Sr2Bi3 (space group C2/m) | GGA-PBEsol | density of states within about 0.4 eV of the Fermi level: 0.409 states/eV per atom
hexagonal W5Nb2C7 (space group P-6m2) | GGA-PBEsol | density of states within about 0.4 eV of the Fermi level: 0.349 states/eV per atom | shear modulus (Hill average): 231.7 GPa | Young's modulus (Hill average): 574.5 GPa | elastic constant C11: 631.5 GPa | elastic constant C12: 245.9 GPa | elastic constant C13: 168.3 GPa
Zr3SnN (space group Cmcm), O substituting for N, 1 in 6 | HSE06 | density of states within about 0.4 eV of the Fermi level: 0.382 states/eV per atom
tetragonal Al8In (space group I4/mmm) | r²SCAN+SOC (remark: doubtful) | density of states within about 0.4 eV of the Fermi level: 0.417 states/eV per atom
tetragonal Au4LaBa3 (space group P4/mmm), neutral Au_La defect, 32-atom cell | r²SCAN | density of states within about 0.4 eV of the Fermi level: 0.728 states/eV per atom
trigonal NbTa3C2N2 (space group P3m1) | mBEEF | density of states within about 0.4 eV of the Fermi level: 0.559 states/eV per atom
trigonal In3AgAuPdY3 (space group P3), neutral N_i defect, 27-atom cell | rev-vdW-DF2 | density of states within about 0.4 eV of the Fermi level: 0.441 states/eV per atom
tetragonal TaSiTe (space group P4/nmm), I_Te defect, 1 in 8 | N12 | density of states within about 0.4 eV of the Fermi level: 0.475 states/eV per atom
monoclinic Sc6AsP2Sb3 (space group C2/m) | r²SCAN+D3(BJ) | density of states within about 0.4 eV of the Fermi level: 0.194 states/eV per atom
cubic Cu3AsS4 (space group P-43m) | vdW-DF3-opt2 | density of states within about 0.4 eV of the Fermi level: 0.376 states/eV per atom
hexagonal BiGa5Sr5 (space group P-6m2), neutral Va_Sr defect (5-fold site), 33-atom cell | GGA-PBEsol | density of states within about 0.4 eV of the Fermi level: 0.356 states/eV per atom
hexagonal Zn4Rh2GeSi (space group P-6m2) | BLYP | density of states within about 0.4 eV of the Fermi level: 0.205 states/eV per atom
L12-ordered CuAu3, Sc_Au defect, 1 in 24 | HSE06 | density of states within about 0.4 eV of the Fermi level: 0.266 states/eV per atom
tetragonal AgPd12Y3 (space group P4/mmm), neutral Ag_Y defect (site 2 of 2), 32-atom cell | r²SCAN | density of states within about 0.4 eV of the Fermi level: 0.684 states/eV per atom
monoclinic FeSrO2Cl (space group C2/m) | GGA-PBEsol (remark: not the ground state; doubtful: the moment doesn't fit the electron count, so bands are partly filled on this k-mesh) | density of states within about 0.4 eV of the Fermi level: 0.413 states/eV per atom | spin polarisation near the Fermi level: -44.66 % | largest spin moment on one atom: 3.100 μB
tetragonal Pd2BaPAs (space group I4/mmm), neutral Va_As defect, 30-atom cell | GGA-PBEsol | density of states within about 0.4 eV of the Fermi level: 0.407 states/eV per atom
hexagonal AgPdBa (space group P-6m2), Cd_Ag defect, 1 in 12 | BEEF-vdW | density of states within about 0.4 eV of the Fermi level: 0.378 states/eV per atom
rhombohedral BiPd3Ca2 (space group R-3m), neutral H_i defect, 24-atom cell | r²SCAN | density of states within about 0.4 eV of the Fermi level: 0.415 states/eV per atom
trigonal Nb2ZrSi2C5 (space group P3m1), B_Si defect (site 2 of 2), 1 in 8 | OFR2 | density of states within about 0.4 eV of the Fermi level: 0.262 states/eV per atom
Sc2IrCu (space group Fm-3m), neutral Cu vacancy, 32-atom cell | HISS | density of states within about 0.4 eV of the Fermi level: 0.452 states/eV per atom
triclinic SnAg2GeSi2P6 (space group P1) | GGA-PBEsol | density of states within about 0.4 eV of the Fermi level: 0.135 states/eV per atom | shear modulus (Hill average): 33.37 GPa | Young's modulus (Hill average): 88.14 GPa | highest zone-centre vibration of the computed cell: 495.1 cm⁻¹ | energy of mixing from AgGeSiP3 and AgSnSiP3 in the Cm structure: 3.466 meV/atom | Poisson's ratio (Hill average): 0.321
orthorhombic WHfSi (space group Pnma), Zn_Si defect, 1 in 8 | N12 | density of states within about 0.4 eV of the Fermi level: 0.336 states/eV per atom
cubic Al16Ru7Ti6 (space group Fm-3m), neutral Al_Ti defect, 29-atom cell | MGGAC | density of states within about 0.4 eV of the Fermi level: 0.445 states/eV per atom
TiNi4Cu (space group F-43m), Ag substituting for Cu, 1 in 4 | r²SCAN | density of states within about 0.4 eV of the Fermi level: 0.701 states/eV per atom